First-principles data

Compound & Symmetry & Case & Functional & P–Se nearest-neighbour bond length for charge 0 [Å] & P off-site displacement, q = 0 [Å] & P–Zn nearest-neighbour bond length for charge -1 [Å] & P off-site displacement, q = -1 [Å] \\
\hline
MgZn3Se4 & P-43m & P on Mg's site, an ordered alloy & r2SCAN meta-GGA & 2.52 & 0.65 & 2.36 & 0.83 \\